Simulation summary

- Zr$_3$Ni$_2$RhGa$_3$ [P$\bar{6}$2m]: DFT (r2SCAN) L* value 79, a* value -5, b* 2, CIELAB chroma C* 5